According to HSE, Ag3 Cu1 Pt6 Ti2 (space group #8) has a DOS near EF (about ±0.4 eV) of 0.318 states/eV per atom and an enthalpy of mixing ΔH_mix from the Cmmm end members TiPt3Ag2 and TiPt3Cu2 of 15.28 meV per atom.
According to r2SCAN+SOC, Cu1 In3 Ir2 Mg3 (space group #189) has a DOS near EF (about ±0.4 eV) of 0.403 states/eV per atom.
At the r²SCAN level, Mg1 Se8 Zr4 (space group #12) shows a DOS near EF (about ±0.4 eV) of 0.400 states/eV per atom.
At the GGA-PBEsol level, Mg11YCu (space group C2/m) (remark: doubtful) shows a DOS near EF (about ±0.4 eV) of 0.494 states/eV per atom.
At the HSE level, Na substituting for Ca (next to 4 Ca and 12 Pt) in Ca3Pt8In (space group Cm) (1 in 9) shows a DOS near EF (about ±0.4 eV) of 0.342 states/eV per atom.
At the HSE level, Cu4 In5 Sn3 (space group #121) shows a DOS near EF (about ±0.4 eV) of 0.299 states/eV per atom.
According to r²SCAN, a neutral magnesium-on-copper antisite (Mg_Cu) in Cu1 Mg3 Y2 (space group #166) (supercell size: 24 atoms) has a DOS near EF (about ±0.4 eV) of 0.847 states/eV per atom.
According to vdW-DF2, a gold-on-silicon substitution (Au_Si) in Hf3 Si2 (space group #127) (on 1 of 12 sublattice sites) has a DOS near EF (about ±0.4 eV) of 0.745 states/eV per atom.
At the DFT-LDA level, Pb substituting for Al in Ta4AlC3 (space group P63/mmc) (12.5% Pb) shows a DOS near EF (about ±0.4 eV) of 0.318 states/eV per atom.
At the r²SCAN level, N substituting for O in La2O (space group P4/mmm) (1 in 8) shows a DOS near EF (about ±0.4 eV) of 0.852 states/eV per atom.
According to optB88-vdW, Ag1 Cu1 In1 Sc1 (space group #216) has a DOS near EF (about ±0.4 eV) of 0.395 states/eV per atom.
According to TM, a neutral antimony-on-scandium antisite (Sb_Sc) in Hf1 Sb1 Sc1 (space group #129) (supercell size: 24 atoms) has a DOS near EF (about ±0.4 eV) of 0.808 states/eV per atom.